Simulation summary

Task: estimate the r²SCAN result for HfTaNb4B8 (C2/m).
Answer: volume 10.6 Å³/atom

Task: estimate the MACE-MPA-0 (machine-learned potential) result for Ba4AsI5 (Immm).
Answer: volume 47.6 Å³/atom

Q: What does r²SCAN give for Sn3PbTe4 (Pm-3m) (at 6 GPa)?
A: The volume is 29.5 Å³/atom.

Task: estimate the GGA-PBEsol result for kesterite Cu2ZnGeTe4.
Answer: volume 26.5 Å³/atom